Calculated properties

AlIn$_3$O$_6$ in R3 was studied in DFT (LDA) (remark: doubtful), where its harmonic average of the effective mass of holes over crystal directions equals 2.374 m_e.
Within DFT (PBEsol), the (110) AlPt surface in P4/mmm (11.4 Å thick film) (remark: doubtful: it includes the strain energy of another functional's geometry) is found to have an E$_{surf}$ of 1.1 J/m^2.
C$_2$TaW in P$\bar{6}$ was studied in DFT (r2SCAN) (remark: doubtful: it includes the strain energy of another functional's geometry), where its formation energy per atom equals 0.0 eV/atom.
HfNbO8SrTa in #8 was studied in SevenNet-0+D3(BJ) (machine-learned potential), where its G$_{VRH}$ equals 30.88 GPa, its E$_{VRH}$ equals 80.99 GPa, its maximum phonon frequency at Γ (simulation cell) equals 879.8 cm⁻¹, its Poisson's ratio (Hill) equals 0.311, its polycrystalline longitudinal elastic wave velocity v$_l$ equals 4.150 km/s and its shear sound speed (polycrystalline) equals 2.172 km/s.
A neutral As-on-Sb antisite in Rb2Ca2AsSb in P4mm (under +1.5% of biaxial strain in the (001) plane, 24-atom cell) was studied in DFT (PBEsol), where its avg. 1NN radial relaxation around the defect (+ outward, − inward) equals -0.072 Å and its greatest distance moved by any host atom equals 0.237 Å.
Within PET-OMat-S (machine-learned potential), the (001) CrMoSi$_2$ surface in P2$_1$ (14.1 Å thick film) is found to have an E$_{surf}$ of 2.1 J/m^2.
The (110) surface of TaTiRu2 in P4/mmm (4.3 Å film) was studied in PW91 (remark: doubtful: it includes the strain energy of another functional's geometry), where its E$_{surf}$ equals 2.1 J/m^2.
Within DFT (PBEsol), the (010) marcasite-type CrSb$_2$ surface (16.9 Å thick film) is found to have a near-Fermi-level density of states (DOS, window half-width ≈ 0.2 eV) of 0.746 states/eV per atom, a spin polarisation of the electronic states near the Fermi level of -4.62 % and a max. atomic spin moment m$_s$ of 3.296 μB.
Within r²SCAN+D3(BJ), the (11-20) surface of KYS2 in R-3m (8.1 Å film) is found to have an E$_{vac}$ − E$_{CBM}$ of 2.0 eV.
Within WC, the (10$\bar{1}$0) hcp Ni surface (12.9 Å thick film) is found to have a magnetic moment of 0.7 μB/atom.
Within HSE03, Br$_3$Cl$_3$Rb$_2$Te in Fmm2 (remark: doubtful: it includes the strain energy of another functional's geometry) is found to have a mixing energy relative to Rb$_2$TeCl$_6$ and Rb$_2$TeBr$_6$ in the Fm$\bar{3}$m structure of 3.688 meV atom⁻¹.
Within DFT (PBEsol), the (11-20) surface of HfNb2 in P-3m1 (7.1 Å film) is found to have a WF of 4.6 eV.